First-principles data

GGA-PBEsol run on Al₂Sc₅N₇ (#12), under biaxial strain of -0.5% in the (001) plane finished: lattice parameter a = 10.15 Å, b = 3.064 Å, length of lattice vector c = 9.356 Å, ρ_calc = 4.326 g/cm3, average nearest-neighbor distance ⟨d_NN⟩ = 2.136 Å, d_min(N–first shell) = 2.098 Å
GGA-PBEsol run on RuFe₇ (#229) finished: lattice parameter a = 5.693 Å, ρ_calc = 8.854 g/cm3, average nearest-neighbor distance ⟨d_NN⟩ = 2.465 Å